## Ir3Cu (P6_3/mmc), no spin
DFT-r2SCAN results
crystal density: 19.39 g/cc
atomization energy per atom: 6.08 eV/atom
density of states at the Fermi level: 1.481 per eV per atom

## Ba2N (P-3m1)
r²SCAN+rVV10 results
crystal density: 4.62 g/cc
energy relative to competing phases: -22 meV/atom
atomization energy per atom: 3.72 eV/atom
density of states at the Fermi level: 0.60 per eV per atom

## sulvanite-type copper tantalum selenide (P-43m)
DFT-r2SCAN results
crystal density: 6.30 g/cc
energy relative to competing phases: -91 meV/atom
atomization energy per atom: 4.31 eV/atom

## VMo3O8 (P1), no spin
DFT-r2SCAN results
crystal density: 6.08 g/cc
atomization energy per atom: 5.90 eV/atom
density of states at the Fermi level: 0.389 per eV per atom

## niobium oxide arsenate (NbAsO5) (P-1)
DFT-r2SCAN results
crystal density: 5.56 g/cc
energy relative to competing phases: 90 meV/atom
atomization energy per atom: 5.38 eV/atom

## BaPd3Cu2 (P6/mmm)
DFT-r2SCAN results
crystal density: 8.91 g/cc
energy relative to competing phases: -2 meV/atom
atomization energy per atom: 4.07 eV/atom
density of states at the Fermi level: 0.31 per eV per atom

## NaGaTe2 (I4/mcm)
DFT-r2SCAN results
crystal density: 4.96 g/cc
energy relative to competing phases: 8 meV/atom
atomization energy per atom: 2.83 eV/atom

## WRu2Zn (Fm-3m)
DFT-PBEsol results
crystal density: 13.52 g/cc
energy relative to competing phases: -28 meV/atom
density of states at the Fermi level: 0.15 per eV per atom

## ScZrPd (P4/nmm)
DFT-r2SCAN results
crystal density: 6.71 g/cc
energy relative to competing phases: 69 meV/atom
atomization energy per atom: 5.14 eV/atom
density of states at the Fermi level: 0.63 per eV per atom

## CsAgHfTeSe2 (Cmcm)
r²SCAN+rVV10 results
crystal density: 6.53 g/cc
energy relative to competing phases: 83 meV/atom
atomization energy per atom: 4.19 eV/atom

## Ni23Ge6Se4 (Cm)
r²SCAN+rVV10 results
crystal density: 8.61 g/cc
energy relative to competing phases: 6 meV/atom
atomization energy per atom: 4.77 eV/atom
density of states at the Fermi level: 0.34 per eV per atom

## Gd3Ir (Pnma)
r²SCAN+rVV10 results
crystal density: 10.05 g/cc
energy relative to competing phases: 6 meV/atom
atomization energy per atom: 5.63 eV/atom
density of states at the Fermi level: 0.79 per eV per atom

## MnAl7F24 (P-1)
r²SCAN0 results
crystal density: 3.36 g/cc
energy relative to competing phases: 14 meV/atom

## Sr3SbBr3 (P2_1/m)
DFT-r2SCAN results
crystal density: 3.87 g/cc
atomization energy per atom: 3.71 eV/atom

## lanthanum stannate (La2Sn2O7) (Fd-3m)
r²SCAN+rVV10 results
crystal density: 6.80 g/cc
energy relative to competing phases: -120 meV/atom
atomization energy per atom: 6.10 eV/atom

## YAu3Zn2 (P6_3/mmc)
DFT-r2SCAN results
crystal density: 12.12 g/cc
energy relative to competing phases: 10 meV/atom
atomization energy per atom: 3.46 eV/atom
density of states at the Fermi level: 0.32 per eV per atom